First-principles data

Task: estimate the r2SCAN+SOC result for a (10-10) slab of ScOsGe in P-62m (6.0-Å-thick slab).
Answer: work function 4.00 eV

Task: estimate the DFT-LDA result for a neutral Sc vacancy (site 2 of 5) in Sc5Te2 in Cmcm (28-atom cell, Sc-rich) (remark: doubtful: it includes the strain energy of another functional's geometry).
Answer: ΔEf 0.98 eV

Q: What does r²SCAN give for the neutral point defect Co_Al (next to 8 Ru) in Ru₇CoAl₈ in Cmmm (supercell of 32 atoms)?
A: The avg. 1NN radial relaxation around the defect (+ outward, − inward) is -0.022 Å and the maximum host-atom displacement Δr_max is 0.026 Å.

Q: What does r2SCAN-L give for the neutral point defect Teᵢ in ZrTaSe₂Te₂ in P-3m1 (supercell of 24 atoms)?
A: The DOS within ~0.4 eV of EF is 0.425 states/eV per atom.

Task: estimate the DFT-LDA result for a (0001) slab of Sc₃Rh₂ (roughly 11 angstroms thick).
Answer: work function 3.01 eV

Task: estimate the HSE result for Ba2AgSbO6 in I4/m.
Answer: compression modulus 112 GPa

Q: What does GGA-PBEsol give for the point defect Bi_Sn (9-fold site) in La₁₀Sn₄O₃ in I4/mmm (site fraction 1/8)?
A: The DOS within ~0.4 eV of EF is 0.872 states/eV per atom.

Task: estimate the MACE-MPA-0 (machine-learned potential) result for SrPdAl₃ in I4mm.
Answer: stiffness matrix element C44 40.00 GPa, Poisson's ratio (Hill) 0.289, speed of sound (longitudinal, polycrystalline) 4.892 km/s, polycrystalline shear wave velocity 2.664 km/s and Debye temperature (elastic) 320.2 K

Q: What does HSE give for a (001) slab of CuBiO₃ (~13 Å thick, indexed on the ordered crystal's axes, outermost Bi replaced by P)?
A: The computed Eg (direct) is 1.070 eV.

Q: What does EV93 give for Sc₂RuBi in P4/mmm (remark: doubtful)?
A: The DOS within ~0.2 eV of EF is 0.288 states/eV per atom and the Fermi velocity averaged over the Fermi surface is 6.756 10⁵ m/s.

Task: estimate the GGA-PBEsol result for a (010) slab of CaO₂ in Pna2₁ (3.6-Å-thick slab).
Answer: ionization potential 5.28 eV

Task: estimate the r²SCAN result for the neutral point defect V_Y (next to 4 Ga and 3 Pd) in Y₂PdGa in P2₁/m (supercell of 32 atoms).
Answer: DOS within ~0.4 eV of EF 0.663 states/eV per atom

Task: estimate the r²SCAN result for a (110) slab of RhPt₂Ni₂Al₅ (~8 Å thick, indexed on the ordered crystal's axes, outermost Pt replaced by Co).
Answer: magnetization M 0.13 μB/atom

Task: estimate the HSE result for a (100) slab of Na₂CdTiO₄ in I-4 (5.1-Å-thick slab).
Answer: computed Eg (direct) 3.857 eV

Task: estimate the DFT-LDA result for the (010) surface of GaAl3BAs5 in Imm2 (7.7 Å film).
Answer: ionization potential 5.03 eV

Task: estimate the HSE06+D3 result for GaAlS2Se in Cmc21.
Answer: average volume per atom 21.2 Å^3/atom